Simulation summary

Crystal	Space group	System	Method	Result
ordered AlP$_{0.25}$As$_{0.75}$	Amm2, No. 38	+1.5% biaxial strain in the (001) plane	PBE	cell parameter a 4.077 Å; b-axis length 8.152 Å; unit-cell edge length c 11.19 Å; theoretical density 3.249 g/cm3; average nearest-neighbor distance 2.451 Å; shortest Al nearest-neighbour distance 2.423 Å
Ti$_3$TaCo$_{12}$	R-3m, No. 166	+1.2% biaxial strain in the (0001) plane	optB86b-vdW	calculated energy band gap 0.0 eV